Simulation summary

the dissociation of adsorbed CF₃CHO into adsorbed CF₃CO and H on Ru(0001) was studied in r²SCAN+rVV10//rev-vdW-DF2 (remark: the same calculation in rev-vdW-DF2 missed its lab check), where its transition-state energy relative to the adsorbed reactant equals 0.25 eV and its ETS − E(gas-phase reactant) equals -1.69 eV.

Within ωB97X-D3(BJ), gaseous nPrSH (name: 1-propanethiol) is found to have a C–H bond length of 1.094 Å, a distance between bonded carbon atoms of 1.525 Å, a C–S bond length of 1.814 Å and a S–H bond length of 1.339 Å.

the CH₃CH₂CH₃/W(110) adsorption system was studied in rev-vdW-DF2, where its change in zero-point vibrational energy (ZPVE) upon adsorption equals -0.03 eV, its Bader charge on the adsorbate (net) equals -0.05 e, its adsorption-induced work function shift Δφ for a surface area of 1.14 nm² per adsorbate equals -0.43 eV and its highest unscaled harmonic adsorbate frequency ω_max equals 3001 cm-1.

Interstitial H in Si2N2O [Cmc21] (net spin 0 μB at charge +1 and 1 μB at charge 0) was studied in hybrid DFT (HSE06) (remark: one charge is never the lowest (negative U)), where its mass-weighted lattice relaxation ΔQ between the +1 and 0 charge states equals 2.06 amu^½ Å and its maximum displacement of any atom between the q = +1 and q = 0 geometries equals 1.32 Å.